{"formula": "hexagonal Zr (10-11) on top of rock-salt MgO (100)", "xc": "r2SCAN+rVV10", "remark": "this method failed a lab check: work of separation", "work of separation [J/m²]": 1.13}
{"formula": "cubic C (111) contacted by rhombohedral Sb (0001)", "xc": "r2SCAN+rVV10 with HSE06 band edges", "remark": "this method failed a lab check: a barrier's change between two metals on one substrate", "electron barrier [eV]": 4.37, "hole barrier [eV]": 0.932}